With r²SCAN, from the Fermi surface, we obtain for AgCd3 (No. 139) a mean plasma frequency of 8.55 eV. Calculations on MoSi2N4 (R3m) with r2SCAN meta-GGA yield a shear modulus of 69 GPa and a Young's modulus of 170 GPa. Calculations on an AgGaAlP5(0 0 1) slab (No. 82) with r2SCAN meta-GGA (remark: may be polar) yield a surface energy of 0.74 J/m2. With r2SCAN meta-GGA, we obtain for Ba2C12HF (No. 156) a volume of 12.2 Å³/atom.